Computed values

chlorine at the Σ17 (530)[001] symmetric tilt boundary of bcc Mo (solute concentration at the boundary of 1 atom/0.87 nm²) was studied in DFT (r2SCAN) (remark: not checked against measurements), where its surface segregation energy from a substitutional site in bulk Mo, solute at its most stable site on either fracture surface (negative if bound) equals -6.50 eV.